Computed values

| Formula | Symmetry | Case | Theory | Calculated band gap Eg [eV] |
|---|---|---|---|---|
| ordered Mg₀.₄Hg₀.₂Zn₀.₄Se | I-4m2 | at 1.5 GPa | HSE06 hybrid DFT | 2.0 |